DFT results

HSE06 hybrid DFT predicts that As on Ge's site next to As on Ge's site in diamond-cubic Ge (space group Fd-3m) (in its lowest form at each charge) (remark: the pair may not be bound) has a transition level above the valence band top at a hydrostatic volume change of -1.5% (+1/0) of 0.433 eV, a transition level above the valence band top at a hydrostatic volume change of +1.5% (+1/0) of 0.461 eV, a transition level above the valence band top at -2% biaxial strain in the (001) plane in the most favourable orientation (+1/0) of 0.324 eV, a transition level above the valence band top at +2% biaxial strain in the (001) plane in the most favourable orientation (+1/0) of 0.293 eV, a transition level above the valence band top at -1% strain under uniaxial stress along [110] in the most favourable orientation (+1/0) of 0.379 eV and a transition level above the valence band top at +1% strain under uniaxial stress along [110] in the most favourable orientation (+1/0) of 0.419 eV. HSE06 hybrid DFT gives Zn on Ga's site next to interstitial H in beta-Ga2O3 (space group C2/m) (in its lowest form at each charge) (remark: the supercell may bias an open shell's anisotropy; not checked against measurements) a transition level above the valence band top at a hydrostatic volume change of -1.5% (+1/0) of 0.647 eV, a transition level above the valence band top at a hydrostatic volume change of +1.5% (+1/0) of 0.702 eV, a transition level above the valence band top at -2% biaxial strain in the (001) plane (+1/0) of 0.574 eV, a transition level above the valence band top at +2% biaxial strain in the (001) plane (+1/0) of 0.710 eV, a transition level above the valence band top at -1% strain under uniaxial stress along [100] (+1/0) of 0.636 eV and a transition level above the valence band top at +1% strain under uniaxial stress along [100] (+1/0) of 0.713 eV.